Simulation summary

| compound | symmetry | case | theory | remark | ρ$_{film}$ (5 nm, 295 K) [μΩ·cm] | ρ$_{film}$ (10 nm, 295 K) [μΩ·cm] | ρ$_{film}$ (20 nm, 295 K) [μΩ·cm] |
|---|---|---|---|---|---|---|---|
| AlLu$_{2}$Ni$_{2}$ | Immm, No. 71 | monocrystalline with (100) top facet, current flow along [010], zero surface specularity | r²SCAN + a Boltzmann size-effect model | not checked against measurements; its bulk resistivity comes from a calculation that missed its lab check | 79.7 | 63.7 | 54.1 |